First-principles data

Calculations on Ti3WN4 (Pm-3m) with DFT (r2SCAN) yield a formation energy of -1.4 eV per atom.
Calculations on GaGeO₃ (Cc, monoclinic) with DFT (r2SCAN) yield a formation energy of -1.6 eV per atom.
With r²SCAN+rVV10, we obtain for BHoNi₂ (P6₄22, hexagonal) a formation energy of -0.5 eV per atom.
Calculations on AsScTe (P4/nmm, tetragonal) with DFT (r2SCAN) yield a formation energy of -1.1 eV per atom.
Calculations on La11Ir4In9 (Cmmm) with DFT (r2SCAN) yield a formation energy of -0.8 eV per atom.
With DFT (r2SCAN), we obtain for Cu₂O₃Si (Cmc2₁, orthorhombic) a formation energy of -1.6 eV per atom.
Calculations on As₂Ca₄O₉ (P3̄c1, trigonal) with DFT (r2SCAN) yield a formation energy of -2.4 eV per atom.
Calculations on La₄ScTe₅ (R3̄m, rhombohedral) with r²SCAN+rVV10 yield a formation energy of -1.7 eV per atom.